Calculated properties

Task: estimate the PET-OMat-S (machine-learned potential) result for CeAu2Sn2 (space group I4/mmm) (remark: doubtful: it relaxed to a cell whose proportions differ from the given one's by over 8%).
Answer: volume 25 Å³/atom

Task: estimate the vdW-DF-cx result for rock-salt SnTe (space group Fm-3m, No. 225) (+1% uniaxial deformation along [111]).
Answer: energy relative to the unstrained cell 0.315 meV/atom and uniaxial stress, positive in tension 0.296 GPa

Task: estimate the r²SCANh result for Li5SbO5 (space group C2/m) (on the lattice of Li5BiO5).
Answer: computed smallest direct gap 4.584 eV

Task: estimate the DFT-r2SCAN result for Ti6MoFe (space group I4/mmm, No. 139).
Answer: formation energy 0.0 eV/atom

Q: What does TM give for SrAl2P2 (space group P63/mmc)?
A: The computed smallest direct gap is 1.509 eV.

Q: What does DFT-PBEsol give for YScCu2O4 (space group P-3m1, No. 164)?
A: The volume is 14 Å³/atom.

Q: What does DFT (LDA) give for LiVIrAl (space group F-43m, No. 216) (remark: without LO-TO splitting)?
A: The highest zone-center phonon frequency is 485 cm-1.

Task: estimate the PET-OMat-S (machine-learned potential) result for BaWAs3 (space group C2/m).
Answer: formation energy -0.2 eV/atom